Simulation summary

Compound & Space group & Case & Method & Remark & Result \\
\hline
InGa2B2As5 & Cm & neutral In interstitial, 30-atom cell, from the pure elements & DFT (LDA) & doubtful: it includes the strain energy of another functional's geometry & energy of formation 1.04 eV \\
trigonal Ga$_{2}$Ni$_{2}$ScLa & P-3m1 & (10-10) surface plane, 14.7 Å thin film & DFT-r2SCAN & - & mean nearest-neighbour (NN) spacing 2.513 angstrom; slab thickness between the outermost nuclei 12.76 angstrom; minimum distance between any two atoms 2.291 angstrom \\
Hf2ZrIrN & Cmcm & (110) surface, 12.4 Å film & DFT-PBEsol & - & surface energy γ 2.29 J/m² \\
trigonal Al$_{5}$ScN$_{6}$ & P31m & (10-10) surface plane, 9.6 Å thin film & HISS & - & calculated band gap E$_{g}$ 4.90 eV \\
B5N4P & I-4m2 & - & PET-OMAD-S (machine-learned potential) & - & G$_{Hill}$ 284.2 GPa; polycrystalline Young's modulus (Hill) 648.8 GPa; elastic constant C$_{11}$ 626.8 GPa; elastic constant C$_{12}$ 61.25 GPa; elastic constant C$_{13}$ 181.3 GPa; elastic constant C$_{33}$ 626.0 GPa \\
pyrite-type PdN$_{2}$ & Pa-3 & Lu at the Pd position, 1 in every 8 substituted & SG4 & - & calculated energy gap between occupied and unoccupied states 0.000 eV \\
tetragonal SnAg$_{4}$ & I4/m & (110) surface plane, 4.6 Å thin film & HISS & doubtful: it includes the strain energy of another functional's geometry & surface energy γ 0.96 J/m² \\
IrCoGe4 & P4/mmm & In substituting for Ir, 1 in 4 & DFT-HSE06 & - & DOS within ~0.4 eV of E$_{F}$ 0.271 states/eV per atom \\